| crystal | space group | lab value | functional | calculated band gap [eV] |
|---|---|---|---|---|
| Sr2Si5N8 | Pmn2_1 | optical gap = 4.4 eV (approximate, reflection spectrum) | HSE06 | 4.5 |